First-principles data

crystal; space group; system; method; mean distance to the nearest neighbour [Å]; distance between the film's outermost nuclei [Å]; shortest distance between two atoms [Å]
rhombohedral tantalum vanadium molybdenum carbide (TaVMoC2); R3m; (11-20) face, 6.0 Å thick film; r2SCAN meta-GGA; 2.014; 4.669; 1.953
tetragonal PdTl2 intermetallic; I4/mcm; (101) face, 6.5 Å thick film; r2SCAN meta-GGA; 2.790; 5.459; 2.746
InAl2AsSb2; Imm2; (100) surface, 10.8 Å film; HSE06 hybrid DFT; 2.550; 9.239; 2.416
hexagonal La3Rh2NiSn3 intermetallic; P-62m; (10-10) face, 6.5 Å thick film; r2SCAN meta-GGA; 2.776; 5.118; 2.654